Calculated properties

r2SCAN+rVV10 gives triclinic C22H28N6O8Zn in No. 2 an EFG V_zz (Zn) of -4.35 ×10²¹ V/m², an asymmetry parameter of the electric field gradient at Zn of 0.46, a Zn NQCC (absolute value) of 12.8 MHz and a frequency of the uppermost Zn NQR line of 3.71 MHz.

r2SCAN meta-GGA gives orthorhombic Ca2Pd5Ga4 in No. 69 an EFG V_zz (Ca) of 1.36 ×10²¹ V/m², an asymmetry parameter of the electric field gradient at Ca of 0.86, a Ca NQCC (absolute value) of 1.34 MHz, a frequency of the uppermost Ca NQR line of 0.265 MHz, an EFG V_zz (Ga) of -9.04 ×10²¹ V/m² and an asymmetry parameter of the electric field gradient at Ga of 0.48.